DFT results

HSE predicts that GaGe (Cm) has an E_f of 0.1 eV/atom.
r2SCAN+rVV10 gives Cu₃AlNi₂ (P3m1) an E_f of 0.0 eV/atom.
r2SCAN+rVV10 predicts that YHSe2 (Pmn21) has an E_f of -1.4 eV/atom.
optB88-vdW gives ordered WTe₀.₂₅Se₁.₇₅ (Cm) (remark: doubtful: it includes the strain energy of another functional's geometry) an E_f of -0.4 eV/atom.